[vdW-DF2] ordered Ga2Si0.5Ge0.5S [I-4]: average volume per atom = 25.2 Å3/atom
[PBEsol] HfV2PtS8 [C2/m] (remark: without LO-TO splitting): highest Γ-point phonon frequency = 350 1/cm
[r²SCAN] B1 baria, +0.5% biaxial strain in the (110) plane: average volume per atom = 21.4 Å3/atom
[PBEsol] RbKZrF6 [P312]: enthalpy of formation = -3.40 eV/atom
[PBEsol] NiIn2 [P4/mmm]: average DOS within approximately ±0.2 eV of the Fermi level = 0.518 states/eV per atom, average v_F = 7.326 10⁵ m/s, polycrystalline shear modulus in the Voigt-Reuss-Hill approximation = 41.89 GPa, Young's modulus (Voigt–Reuss–Hill average) = 109.2 GPa, elastic stiffness c11 = 157.2 GPa, elastic stiffness c12 = 41.59 GPa
[LDA] MoWSe2Te2 [P-6m2]: average volume per atom = 21.5 Å3/atom
[PBEsol] MgPb2Sn2Te5 [Imm2]: enthalpy of formation = -0.42 eV/atom
[HSE06] TlMgAlI2Br4 [C2]: calculated minimum vertical band gap = 3.955 eV
[r²SCAN] TiNb5Sb2 [P-4m2]: density = 8.583 g/cc, mean nearest-neighbour (NN) spacing = 2.704 Å, lattice parameter a = 5.277 Å, cell length c = 5.252 Å, average of the 14 shortest interatomic distances from the Nb site = 3.061 Å
[PBEsol] CsAgCdTe2 [I-4m2] (remark: doubtful): static dielectric constant ε_0 = 13.4
[PET-OMat-S (machine-learned potential)] ordered K0.5Na0.5MgBi [P4mm]: enthalpy of formation = -0.41 eV/atom
[r²SCAN] ordered In0.75Al0.25P0.75Sb0.25 [Pmm2], on the lattice of In3AlAs3Sb: mean nearest-neighbour (NN) spacing = 2.563 Å, average of the 4 shortest interatomic distances from the P site = 2.611 Å
[HISS] PbGe3Se2Te2 [Cm]: average electron effective mass = 0.21 m0
[PBEsol] Ba5Bi2OTe [P4/mmm]: minimum optical phonon frequency ω_min at the Γ point (imaginary modes negative) = -63.95 1/cm
[r2SCAN+rVV10] ordered SnZnSTe0.5Se0.5 [Pm]: enthalpy of formation = -0.50 eV/atom
[PBEsol] MgYGaSn [Pmmm]: minimum optical phonon frequency ω_min at the Γ point (imaginary modes negative) = 88.84 1/cm, electron-phonon coupling strength λ = 0.434, electron mean free path at 300 K = 8.905 nm